At the GGA-PBEsol level, Ni6Co2Cu3Al in Immm shows a calculated density of 8.815 g/cm3, a mean NN distance of 2.446 Å, a length of lattice vector a of 3.523 Å, a cell length b of 6.931 Å, a lattice constant c of 10.61 Å and a mean interatomic distance between copper and its 12 nearest neighbouring atoms of 2.486 Å.
According to HSE, Zr3Pd2Pt2As4 in Fmm2 has a calculated density of 8.739 g/cm3, a mean NN distance of 2.607 Å, a length of lattice vector a of 8.627 Å, a cell length b of 8.648 Å, a lattice constant c of 11.98 Å and a mean interatomic distance between platinum and its 7 nearest neighbouring atoms of 2.625 Å.
According to r²SCAN, Ti4AlCNO in Imm2 has a calculated density of 4.664 g/cm3, a mean NN distance of 2.186 Å, a length of lattice vector a of 2.998 Å, a cell length b of 23.84 Å, a lattice constant c of 5.191 Å and a mean interatomic distance between carbon and its 6 nearest neighbouring atoms of 2.078 Å.
According to GGA-PBEsol, La2FeCo3As2N2 in Cm has a calculated density of 8.174 g/cm3, a mean NN distance of 2.072 Å, a length of lattice vector a of 10.84 Å, a cell length b of 3.764 Å, a lattice constant c of 6.852 Å and a lattice parameter β (conventional cell) of 90.33 °.
At the r²SCAN level, Sr2Pd2Si3Ge3 in C2 shows a calculated density of 5.858 g/cm3, a mean NN distance of 2.628 Å, a length of lattice vector a of 6.231 Å, a cell length b of 10.07 Å, a lattice constant c of 6.237 Å and a lattice parameter β (conventional cell) of 90.54 °.
According to r²SCAN, BiYO3 in Pna21 has a calculated density of 7.446 g/cm3, a mean NN distance of 2.213 Å, a length of lattice vector a of 6.182 Å, a cell length b of 5.767 Å, a lattice constant c of 8.654 Å and a mean interatomic distance between yttrium and its 6 nearest neighbouring atoms of 2.287 Å.
According to r²SCAN+rVV10, Sn8Te5S3 in Cm has a calculated density of 5.846 g/cm3, a mean NN distance of 2.746 Å, a length of lattice vector a of 9.475 Å, a cell length b of 8.509 Å, a lattice constant c of 11.87 Å and a lattice parameter β (conventional cell) of 90.25 °.
According to r²SCAN, V4Ru8Ga3Si in Pmmm has a calculated density of 9.790 g/cm3, a mean NN distance of 2.574 Å, a length of lattice vector a of 5.956 Å, a cell length b of 5.956 Å, a lattice constant c of 5.974 Å and a mean interatomic distance between gallium and its 8 nearest neighbouring atoms of 2.586 Å.
At the HSE level, NaCu3Hg2Ge2S8 in C2 shows a calculated density of 4.979 g/cm3, a mean NN distance of 2.314 Å, a length of lattice vector a of 7.862 Å, a cell length b of 10.93 Å, a lattice constant c of 7.891 Å and a lattice parameter β (conventional cell) of 90.05 °.
At the r²SCAN level, Lu3Sc3In2O in Fmm2 shows a calculated density of 7.719 g/cm3, a mean NN distance of 2.491 Å, a length of lattice vector a of 9.174 Å, a cell length b of 9.231 Å, a lattice constant c of 9.200 Å and an average Sc nearest-neighbor distance of 2.224 Å.
According to HSE, Cu2BiSbS2F4 in Amm2 has a calculated density of 5.526 g/cm3, a mean NN distance of 2.209 Å, a length of lattice vector a of 7.135 Å, a cell length b of 3.856 Å, a lattice constant c of 13.06 Å and a mean interatomic distance between bismuth and its 8 nearest neighbouring atoms of 2.557 Å.
According to r²SCAN, CdSiAsP in I212121 has a calculated density of 4.537 g/cm3, a mean NN distance of 2.369 Å, a length of lattice vector a of 5.763 Å, a cell length b of 5.843 Å, a lattice constant c of 10.71 Å and a mean interatomic distance between phosphorus and its 4 nearest neighbouring atoms of 2.427 Å.
At the r²SCAN level, Co3Pd3HfGe4 in Pm shows a calculated density of 10.15 g/cm3, a mean NN distance of 2.391 Å, a length of lattice vector a of 7.049 Å, a cell length b of 3.640 Å, a lattice constant c of 7.071 Å and a lattice parameter β (conventional cell) of 119.5 °.
According to r²SCAN, Ti3SiGe5 in C2 has a calculated density of 6.373 g/cm3, a mean NN distance of 2.637 Å, a length of lattice vector a of 4.882 Å, a cell length b of 8.456 Å, a lattice constant c of 6.752 Å and a lattice parameter β (conventional cell) of 90.05 °.
According to r²SCAN, LaLuNi2Sn in Cmmm has a calculated density of 8.958 g/cm3, a mean NN distance of 2.741 Å, a length of lattice vector a of 10.24 Å, a cell length b of 10.65 Å, a lattice constant c of 3.740 Å and a mean interatomic distance between lanthanum and its 6 nearest neighbouring atoms of 2.911 Å.
According to r²SCAN, Mg4HfZr3Rh4Ga4 in P-43m has a calculated density of 7.616 g/cm3, a mean NN distance of 2.782 Å, a length of lattice vector a of 6.466 Å, a mean interatomic distance between hafnium and its 8 nearest neighbouring atoms of 2.768 Å and a mean interatomic distance between zirconium and its 8 nearest neighbouring atoms of 2.811 Å.